DFT results

compound; system; method; remark; energy relative to the F adatom [eV]
subsurface F interstitial in Pd(111); 6 F* per cell, areal density 10.1 nm⁻², weakest-binding one moved to its minimum-energy site 2.15–4.3 Å under the surface, other F* staying adsorbed; r2SCAN+rVV10 on rescaled rev-vdW-DF2 geometries; "the same calculation in rev-vdW-DF2 missed its lab check on pure metals; metastable, as a structure with a displaced host atom lies over 1 eV lower; reference state: metastable, as a structure with a displaced host atom lies lower"; 2.24
interstitial F in the subsurface of Si/Ti-terminated Ti5Si3(0001); F coverage of 2.1 atoms/nm², most favorable site 2.15 to 4.3 Å beneath the surface; RPBE on rescaled rev-vdW-DF2 geometries; "the same calculation in rev-vdW-DF2 missed its lab check on pure metals; reference state: not fully relaxed"; 1.44
subsurface F interstitial in Cu(100); 6 F* per cell, areal density 10.2 nm⁻², weakest-binding one moved to its minimum-energy site 2.15–4.3 Å under the surface, other F* staying adsorbed; r2SCAN+rVV10 on rescaled rev-vdW-DF2 geometries; "the same calculation in rev-vdW-DF2 missed its lab check on pure metals; a host atom moved far off its site; metastable, as a structure with a displaced host atom lies lower"; 2.89
interstitial F in the subsurface of Al/Ru-terminated RuAl(110); F coverage 5.3 atoms/nm² (4 per cell), most weakly bound atom at its most stable subsurface site within 2.15 Å of the surface, the rest staying adsorbed; r2SCAN+rVV10 on rescaled rev-vdW-DF2 geometries; "the same calculation in rev-vdW-DF2 missed its lab check on pure metals; the slab may have a lower magnetic state"; 4.37
subsurface interstitial F under the Al-terminated γ-TiAl(110) surface; indices of the four-atom cell, the most weakly bound atom of an adsorbed layer of 4.4 F atoms/nm² (3 per cell), with the others left on the surface, most stable site 2.15 to 5 Å deep; r2SCAN+rVV10 on rescaled rev-vdW-DF2 geometries; "the same calculation in rev-vdW-DF2 missed its lab check on pure metals; the slab may have a lower magnetic state"; 2.63
subsurface F interstitial at the Si-terminated PtSi(011) surface; b < a < c setting, least strongly bound F of an adlayer of 5.1 nm⁻² (4/cell), others kept on the surface, lowest-energy subsurface site ≤ 2.37 Å deep; r2SCAN+rVV10 on rescaled rev-vdW-DF2 geometries; the same calculation in rev-vdW-DF2 missed its lab check on pure metals; 3.39